crystal & symmetry & case & functional & remark & substitutional energy [eV] \\
\hline
InAlN$_2$ & P3m1, no. 156 & substitutional iron impurity at the aluminum site (FeAl), ε$_{biaxial}$ = +1.6%, strain plane (0001) in the ordered-cell basis, doping level 1/9 & PET-OMat-S (machine-learned potential) & - & 3.60 \\
Al$_3$GaO$_6$ & R3, no. 146 & substitutional zirconium impurity at the gallium site (ZrGa), 1-in-4 replacement & PET-OMat-S (machine-learned potential) & - & -2.28 \\
Si$_3$C$_2$Ge & P2$_1$, no. 4 & substitutional nitrogen impurity at the carbon site (NC) (site 1 of 2), 1-in-8 replacement & GGA-PBEsol & - & -0.70 \\
In$_2$GaP$_3$ & I-4m2, no. 119 & substitutional oxygen impurity at the phosphorus site (OP) (next to 4 In), 1-in-15 replacement & SevenNet-l3i5 (machine-learned potential) & - & -1.43 \\
C15 NaAu$_2$ & - & substitutional hafnium impurity at the sodium site (HfNa), 1-in-8 replacement & r²SCAN & - & 1.71 \\
SiGe & Pmm2, no. 25 & substitutional arsenic impurity at the germanium site (AsGe) (site 3 of 4), 1-in-12 replacement & GGA-PBE & doubtful: it includes the strain energy of another functional's geometry & 0.49 \\
In$_3$GaN$_4$ & P3m1, no. 156 & substitutional lead impurity at the gallium site (PbGa), 1-in-4 replacement & GGA-PBEsol & doubtful & 2.34 \\
fluorite-type CoSi2 & Fm-3m & Sb substituting for Si, 1 in 16 & PET-OMat-S (machine-learned potential) & - & 1.54 \\
Zr2Ta5C7 & P-1 & W substituting for Ta (site 1 of 3), 1 in 10 & GGA-PBE & doubtful: it includes the strain energy of another functional's geometry & 1.75 \\
RbTlO & P4/nmm, no. 129 & substitutional chlorine impurity at the oxygen site (ClO), 1-in-8 replacement & PBE+D4 & doubtful: it includes the strain energy of another functional's geometry & -0.83 \\
Y3ScO6 & R3 & Hf substituting for Y (site 3 of 3), 1 in 9 & MACE-MPA-0 (machine-learned potential) & - & 0.13 \\
MgCdTi$_2$O$_6$ & R3, no. 146 & substitutional zirconium impurity at the titanium site (ZrTi) (site 1 of 2), 1-in-8 replacement & GGA-PBEsol & - & -0.57 \\